Calculated properties

crystal  system  method  remark  energy of the singlet state with respect to the triplet state [kJ/mol]
gaseous Re(HCOO)Cl4  -  r2SCAN-D4//ωB97X-D3(BJ)  the singlet is spin-contaminated, so the true gap may be twice this; strong spin-orbit coupling is left out  31.7
gaseous Ni(N(CH3)2)(tmeda)Cl  tmeda: tetramethylethylenediamine  r2SCAN-D4//ωB97X-D3(BJ)  -  -0.2
gaseous Mo(SiBrF2)Br3  -  r2SCAN-D4//ωB97X-D3(BJ)  the singlet is spin-contaminated, so the true gap may be twice this  36.1